Formula & Symmetry & System & Theory & Remark & Result \\
\hline
solid Sn(C6H11S)4 (C6H11S has SMILES [S-]C1CCCCC1) & - & P42/n molecular crystal with 2 formula units in the primitive unit cell & rev-vdW-DF2 & - & ρ 1.405 g/cc; lattice constant a 11.714 Å; lattice constant c 9.981 Å; wavenumber of the lowest-lying optical phonon at the Brillouin zone center 31 1/cm \\
α-Si$_3$N$_4$ & - & Cr replacing Si, at the 6c position, 4 × N at ⟨d⟩ = 1.74 Å & r²SCAN & - & d$_{NN}$(Cr–N) at q = +2 1.73 angstrom; Δr(Cr) from the lattice site, q = +2 0.03 angstrom; d$_{NN}$(Cr–N) at q = 0 1.81 angstrom; Δr(Cr) from the lattice site, q = 0 0.17 angstrom; d$_{NN}$(Cr–N) at q = -1 1.87 angstrom; Δr(Cr) from the lattice site, q = -1 0.22 angstrom \\
RhSi & Pnma & interstitial C & PBEsol + defect scattering theory & not checked against measurements; only the initial slope, as a whole at.% may add far less; another form has nearly the same energy & average residual resistivity per at.% over crystal directions, dilute limit 234 μΩ cm per at.% \\
C & Fd-3m & interstitial Na & r²SCAN & - & d$_{NN}$(Na–C) at q = +1 1.72 angstrom; d$_{NN}$(Na–C) at q = 0 1.72 angstrom \\
gas-phase reaction NbBr5 → NbBr4 + Br & - & - & a collision-limit estimate on PBE0-D3(BJ) & not checked against measurements & log10 of an upper bound on the high-pressure rate constant in s⁻¹ at 200 °C -6.1; log10 of an upper bound on the high-pressure rate constant in s⁻¹ at 300 °C -2.1; log10 of an upper bound on the high-pressure rate constant in s⁻¹ at 400 °C 0.7 \\
pair of neutral Ru and Tl atoms in vacuum & - & putative electronic ground state & scalar-relativistic r2SCAN & - & E$_{HOMO}$ at R = 0.9 Å -5.56 eV; E$_{HOMO}$ at R = 1 Å -5.75 eV; E$_{HOMO}$ at R = 1.1 Å -5.51 eV; E$_{HOMO}$ at R = 1.2 Å -5.01 eV; E$_{HOMO}$ at R = 1.3 Å -4.65 eV; E$_{HOMO}$ at R = 1.4 Å -4.41 eV \\
trigonal Te & - & Si at a substitutional site & HSE06 & an unsure finite-size correction; not converged with the cell's size; spin-orbit coupling matters here, and is left out; this method missed its lab check & ε(0/-2) − E$_v$ 0.08 eV; E$_c$ − ε(0/-2) 0.65 eV \\
H at the coincidence interface of Mo(110) with O-terminated α-quartz SiO2(0001) & - & one solute atom per 1.19 nm², matched at 17:6 surface cells, rotated by 4.7°, SiO2 strained by -0.9% and -4.3% & r²SCAN & not checked against measurements; an idealized interface, with no sites tried inside the SiO2; the partner has distorted; the conductor would break within itself first; the fracture surfaces are metastable; the bare oxygen-rich face may have a lower form & free-surface segregation energy (interstitial, bulk Mo reference, solute on the Mo fracture face, negative = binding) -1.53 eV \\
tetragonal HfO$_2$ in P42/nmc with P at 12.5% of the cation sites and cation vacancies at 3.12% of the cation sites for charge neutrality & - & zero pressure, one Hf$_{27}$P$_4$O$_{64}$ SQS & r2SCAN+rVV10 & not checked against measurements; the tetragonal cell is distorted, and is tetragonal only on average & bulk modulus K (VRH) 167 GPa; Hill-averaged shear modulus 49 GPa \\
tetragonal (P42/nmc) Hf0.5Zr0.5O2 with Sc on 6.25% of the cation sites and compensating vacancies on 1.56% of the O sites & - & clamped to the polar phase's (001) plane at -2% biaxial strain, in its own lowest orientation, one quasi-random Hf15Zr15Sc2O63 cell & PBEsol & the same calculation in r2SCAN+rVV10 missed its lab check & orientationally averaged static dielectric constant, clamped cell 43.4; static relative permittivity perpendicular to the film plane, strain held fixed, 4-fold axis lying in the plane 59.3; lowest principal static κ at fixed strain 20.2; intermediate principal low-frequency dielectric constant at constant strain, ionic plus electronic 48.8; highest principal component of the static clamped-strain permittivity 61.4 \\
amorphous InGaZnO$_4$ capped with amorphous Al$_2$O$_3$ & - & Al atom (bonded to 4 O at 1.72 to 1.78 Å; 3.4 Å from the defect's centre; 0.9 Å into the amorphous InGaZnO4 from the interface) at an O vacancy with added 2 F (charge 0; 0.5 Å into the amorphous Al2O3 from the interface) in a stack & PBEsol ΔSCF on HSE06 geometries & atoms' shifts narrowly missed their lab check; one small model of the interface; includes a wider rearrangement of the stack; atoms move off their sites; the frozen core made Al's shifts 12% off in test molecules & E$_B$(Al 2p, with defect) − E$_B$(Al 2p, same atom without defect) 0.13 eV; Al 2p initial-state shift referenced to the same atom without the defect 0.14 eV; final-state term of ΔE$_B$(Al 2p) relative to the same atom in the defect-free model -0.01 eV \\
Σ11 (113)[1-10] symmetric tilt grain boundary in CsCl-type IrAl & - & - & PBEsol + Landauer transport & the same calculation in r2SCAN missed its lab check on pure metals' clean boundaries & areal resistance 7.77 fΩ m²; mean reflection coefficient for electrons 71.9 %; area-normalised Landauer conductance, G/A 0.09250 ×10¹⁵ S/m² \\